Computed values

RPBE//r2SCAN+rVV10 run on otherwise bare In0.5Ga0.5P(110), reaction CH3* + H* → CH4(g) (recombinative desorption) at two bonded surface atoms (Ga-CH3 and P-H), 1.36 nm² cell (remark: r2SCAN+rVV10 missed its lab check on barriers; a higher saddle may lie on the way; one random arrangement of the alloy) finished: activation barrier = 1.70 eV, reverse barrier (from the adsorbed products) = 1.96 eV
ωB97M-V/SMD//B3LYP-D4 run on reaction of F⁻ with the SiH(SiH3)2–Cl cluster model of halogen-etched Si that breaks the Si–Cl bond in water, 3 further explicit waters, etchant at 1 mol/L, associative path (remark: this method missed its lab check; no saddle was found, so a constrained structure stands in for it) finished: electronic energy of the first transition state relative to the separated reactants (Si-F forms) = -28.0 kJ/mol, electronic energy of the second transition state relative to the separated reactants (Si-Cl breaks) = -64.1 kJ/mol